{"formula": "BaCoUS3", "sg": "Cmcm", "xc": "DFT (r2SCAN)", "average QTAIM atomic volume of Ba [Å^3]": 26.0, "average QTAIM atomic volume of Co [Å^3]": 13.2, "average QTAIM atomic volume of U [Å^3]": 19.9, "average QTAIM atomic volume of S [Å^3]": 26.5}
{"formula": "SrNi2P2", "sg": "I4/mmm", "xc": "DFT (r2SCAN)", "Drude plasma energy ħΩ_p [eV]": 4.89, "√⟨v_F²⟩ [×10⁵ m/s]": 5.11, "product of electrical resistivity ρ and carrier mean free path λ [×10⁻¹⁶ Ω m²]": 10.8, "minimum plasma energy ħω_p [eV]": 3.05, "maximum Drude plasma frequency [eV]": 5.58, "product of resistivity and electron mean free path along the most favourable axis [×10⁻¹⁶ Ω m²]": 8.33}